Computed values

Crystal	System	Theory	Shortest S–Ni interatomic distance [Å]	Shortest S–Al interatomic distance [Å]	q_Bader(S solute) [e]	Normal expansion relative to the clean grain boundary [Å]
S substituting for Ni at the Σ3 (112)[1-10] symmetric tilt grain boundary in CsCl-type NiAl	4.98 solute atoms per nm²	DFT (r2SCAN)	2.16	2.41	-1.52	0.36